DFT results

Within HSE06, Pt3Ni5Ge3Si5 (space group Cm) is found to have a N(E) within ~0.4 eV of EF of 0.241 states/eV per atom. C substituting for B in YB6 (space group Pm-3m) (1 in 24) was studied in r²SCAN, where its substitution energy equals 1.46 eV. A substitutional Mg impurity at the Zn site (site 1 of 2) in Ag6Zn6Sn (space group C2/m) (1 in 12) was studied in vdW-DF3-opt1 (remark: doubtful: it includes the strain energy of another functional's geometry), where its substitution energy equals -0.17 eV. Within PBEsol, a substitutional N impurity at the O site (3-fold site) in MgNi4O8 (space group R-3m) (3.12% N) is found to have a net μ_spin per cell of 6.917 μB and a highest spin magnetic moment among all atomic sites of 1.334 μB. Rh2In2Sn(100) (space group P4/mbm) (3.5 Å film) was studied in PBEsol+DMFT, where its highest long-lived on-site d-electron moment in the paramagnetic (PM) phase equals 0.068 μB, its max. instantaneous d moment equals 1.136 μB and its quasiparticle mass renormalisation equals 1.091. ScW (space group P4/nmm) was studied in r2SCAN+SOC, where its E_f equals 0.14 eV atom⁻¹. Within PBEsol, Li6Ce2Bi3As (space group Cm) is found to have a volume per atom of 21.6 Å³ per atom. SrZnGa3 (space group Fmm2) was studied in HSE06, where its N(E) within ~0.4 eV of EF equals 0.271 states/eV per atom. Within SOGGA, RhCo(10-10) (space group P-3m1) (6.8 Å film) is found to have a vacuum work function of 4.75 eV. rutile VO2(110) (space group P42/mnm) (9.6 Å film) was studied in HSE06, where its N(E) within ~0.2 eV of EF equals 0.064 states/eV per atom, its spin polarization near EF equals 100 % and its highest spin magnetic moment among all atomic sites equals 1.352 μB. Within r²SCAN, AgAl5 (space group P3m1) is found to have a lattice constant a of 2.857 angstrom and a unit-cell parameter c of 27.49 angstrom. Within HSE06, SrGeN2 (space group P21/c) is found to have a volume per atom of 15.2 Å³ per atom. Cs2VOF5(100) (space group I4mm) (9.3 Å film) was studied in r²SCAN, where its electron affinity χ equals 4.97 eV. Within B3PW91, neutral O at an interstitial site in ordered Sc0.625Al0.375N (space group P-4) (32-atom cell) is found to have a calculated largest spacing between adjacent energy levels near the Fermi level of 4.046 eV and a calculated E_gap (HOMO-LUMO) of 4.046 eV. The (100) surface of RhCuSe4 (space group P2/m) (19.2 Å film) was studied in PET-OMat-S (machine-learned potential), where its surface energy equals 0.36 J/m2. Within GAM, NaCaNi4In4 (space group P-1) is found to have a volume per atom of 21.5 Å³ per atom. Within HSE06, a (110)-oriented film of WNi2 (about 11 Å thick ({111} on the underlying cubic axes), with Pd for the outermost Ni) is found to have a vacuum work function of 5.30 eV. Ca3CrN3(001) (space group Cmcm) (12.5 Å film) was studied in LDA (remark: doubtful: it includes the strain energy of another functional's geometry), where its surface energy equals 1.12 J/m2. Within HISS, YHf2Rh3(110) (space group P4/mmm) (9.1 Å film) (remark: doubtful: it includes the strain energy of another functional's geometry) is found to have a surface energy of 1.59 J/m2. Sc10Sb3Te3 (space group P-62m) was studied in r2SCAN+SOC, where its N(E) within ~0.4 eV of EF equals 0.758 states/eV per atom. Within r2SCAN+D4, a substitutional S impurity at the P site (site 1 of 3) in In8P3As2Sb3 (space group Cm) (1 in 9) (remark: doubtful) is found to have a substitution energy of -0.29 eV. Hf3MoC4 (space group P-1) was studied in r²SCAN, where its N(E) within ~0.4 eV of EF equals 0.309 states/eV per atom. Pb7S5Se2(100) (space group P-1) (8.2 Å film) was studied in HSE06, where its surface energy equals 0.31 J/m2. ordered GeTe0.25Se0.75 (space group Pm-3m) was studied in LDA, where its E_f equals -0.22 eV atom⁻¹.